Compound; System; Theory; Remark; Surface energy σ [J/m²]
epsilon-FeSi-type NiSi(001) slab; slab thickness = 8.9 Å; vdW-DF-C09; doubtful: it includes the strain energy of another functional's geometry; 1.35